aminated (001)-oriented monoclinic HfO2 with surface densities of 3.8 nm⁻² for bridging NH2 and 3.8 nm⁻² for bridging OH, surface Hf atom (bonded to 6 O, and to O of the adsorbate; 1.6 Å below the adsorbate-free surface's top heavy atom) beside reacted acetylacetone (enol) (split into C5H7O2 (on Hf) and H (on N)), coverage 0.95 per nm² | PBEsol ΔSCF on r²SCAN+rVV10 geometries (remark: its lab check passed, but had no case like this; the surface is metastable, as it has a lower form; other products may be lower; less sure for a transition metal in a compound) | core-level Hf 4f7/2 binding-energy shift (relative to the substrate's own line) 0.06 eV
SiO2(101) (α-cristobalite, single SiOH: 4.9 nm⁻²), Hf atom (in C12H15Hf; bonded to H and 10 C, and to O of the surface) of the adsorbed product of the step O-Hf(MeCp)2(OMe)* → O-HfH(MeCp)2* + H2C=O (earlier: Hf(MeCp)2Me(OMe) binds at O-H and loses Me as CH4), coverage 0.61 per nm² | PBEsol ΔSCF on r²SCAN+rVV10 geometries (remark: not checked against measurements; the product may have lower forms; less sure for a transition metal in a compound) | core-level Hf 4f7/2 binding-energy shift (relative to Hf bonded to O and 11 C in gaseous Hf(MeCp)2Me(OMe)) 0.67 eV